With RPBE on r²SCAN geometries, we obtain for an Y atom occupying an Ni site in amorphous Ni50Zr50 (averaged over the different sites) (remark: the same calculation in r2SCAN missed its lab check; a learned potential made the glass; only 1 site gave a value; sites were chosen for an easy hop of the host's atom) a vacancy-mechanism activation energy referenced to Ni self-diffusion, ΔEm − Eb with Eb positive for attraction of -0.55 eV.